Formula & Space group & Functional & Result \\
\hline
Sc4C2SbTe & P-6m2 & r²SCAN & shear modulus G 62.9 GPa; E 158 GPa; Poisson's ratio (μ) 0.25; volumetric mass density 5.19 g/cm3; bulk modulus under hydrostatic loading 106 GPa; universal elastic anisotropy index 0.01 \\
Nb$_{3}$SI$_{3}$Cl$_{4}$ & P3m1 & HSE06 & calculated minimum vertical gap between the valence and conduction bands 1.66 eV; calculated band gap with SOC 1.42 eV; calculated E$_{g}$^dir (with SOC) 1.47 eV \\
Y$_{2}$FePt$_{4}$Si$_{3}$ & P-4m2 & HSE06 & calculated band gap E$_{g}$ 0.0 eV \\
Hf$_{2}$Ir$_{2}$Al & Immm & r²SCAN & resistivity × MFP, worst axis 24.2 ×10⁻¹⁶ Ω m² \\
VGe & P2$_{1}$3 & r²SCAN & reflectance at 450 nm 49 %; reflectance at 550 nm 51 %; reflectance at 633 nm 48 %; reflectance at 650 nm 49 % \\
Ba2Np2O7 & Imma & r²SCAN & hole effective density of states (Nv) at 300 K 9e+19 cm⁻³; energy offset ΔE to the next same-spin valence band 0.28 eV; E$_{VBM}$ − E$_{VBM}$(opposite spin) 1.94 eV \\
ZnCoO$_{3}$ & P-1 & r2SCAN+U shifted to the HSE06 gap & refractive index extrapolated to infinite wavelength 2.76; high-frequency dielectric constant ε$_{∞}$ 7.64; optical constant n at 589 nm 3.14; long-wavelength birefringence 0.307; double refraction for 589 nm light 0.403; direct absorption edge (α = 1 μm⁻¹) 2.45 eV \\
Sr3Cu2O4Br2 & I4/mmm & r2SCAN+rVV10 & ab-plane effective electron mass 0.64 mₑ \\
CsFe2SnBr8 & P1 & r2SCAN+U+rVV10 & enthalpy of formation -1.0 eV/atom \\
CaNb$_{2}$S$_{4}$ & Pbcm & r²SCAN & B$_{0}$ 87 GPa \\
K$_{3}$SnF$_{9}$ & C2/c & r²SCAN & zz component of the Sn electric-field-gradient tensor in its principal axis system 3.10 ×10²¹ V/m²; Sn-site field-gradient asymmetry parameter 0.56 \\
C$_{2}$H$_{8}$N$_{8}$O$_{6}$ & P-1 & r2SCAN+rVV10 & mean Bader effective charge Q$_{B}$ of C 1.00 e; mean Bader effective charge Q$_{B}$ of H 0.54 e; mean Bader effective charge Q$_{B}$ of O -0.63 e; mean Bader effective charge Q$_{B}$ of N -0.32 e \\
Ta$_{5}$Rh$_{4}$Pd & P4/mmm & r²SCAN & N(E$_{F}$) 0.73 per eV per atom \\
Sr$_{3}$In$_{8}$Ga$_{3}$ & Immm & r²SCAN & imaginary part of the dielectric constant due to interband transitions at 3 eV 13; imaginary part of the dielectric constant due to interband transitions at 5 eV 3.4 \\
Ba$_{2}$GaTaO$_{6}$ & R-3m & r2SCAN shifted to the HSE06 gap & refractive index extrapolated to infinite wavelength 2.02; high-frequency dielectric constant ε$_{∞}$ 4.07; optical constant n at 589 nm 2.05; long-wavelength birefringence 0.024; double refraction for 589 nm light 0.026; Abbe value 39 \\
Cs$_{8}$Au$_{3}$Cl$_{4}$ & C2/m & r2SCAN+rVV10 & shortest Cs–Cl bond length 3.43 Å; shortest Cs–Au bond length 3.51 Å \\